* lanthanum aluminate [Imma]: DFT-r2SCAN (remark: without LO-TO splitting) highest zone-center phonon frequency 768 cm⁻¹
* HfNi2Si2 [I4/mmm], P = 10 GPa: DFT-PBEsol (remark: without LO-TO splitting) highest zone-center phonon frequency 564 cm⁻¹
* CdZn2S2Se [I-4m2], at 1 GPa: DFT-PBEsol (remark: without LO-TO splitting) highest zone-center phonon frequency 312 cm⁻¹
* CaHgCl2 [R-3m]: DFT (LDA) (remark: doubtful: it relaxed to a cell whose proportions differ from the given one's by over 8%; without LO-TO splitting) highest zone-center phonon frequency 279 cm⁻¹
* CdGa4Bi4Te [R3m], ε_biax = +3% in the (11-20) plane: PET-OMat-S+D3(BJ) (machine-learned potential) (remark: without LO-TO splitting) highest zone-center phonon frequency 178 cm⁻¹
* ordered Cd0.2Zn0.8O [R3m]: DFT-r2SCAN (remark: without LO-TO splitting) highest zone-center phonon frequency 586 cm⁻¹
* Ag4AuSn [C2]: DFT-HSE06 (remark: without LO-TO splitting) highest zone-center phonon frequency 152 cm⁻¹
* Ba2LaNbO6 [R-3], constrained to the Ba2LaBiO6 lattice: DFT-r2SCAN (remark: without LO-TO splitting) highest zone-center phonon frequency 722 cm⁻¹